Computed values

Crystal & Symmetry & Functional & Result \\
\hline
TiZrHf$_2$N$_2$ & Amm2 & LDA & density of states N(E) averaged over approximately E$_F$ ± 0.4 eV 0.498 states/eV per atom \\
Zr$_5$S$_2$Se$_6$Te$_2$ & P3m1 & r²SCAN+rVV10 & density of states N(E) averaged over approximately E$_F$ ± 0.4 eV 0.212 states/eV per atom; G$_{Hill}$ 22.20 GPa; Hill-averaged Young's modulus 54.31 GPa; C$_{11}$ 108.1 GPa; C$_{12}$ 23.11 GPa; C$_{13}$ 9.50 GPa \\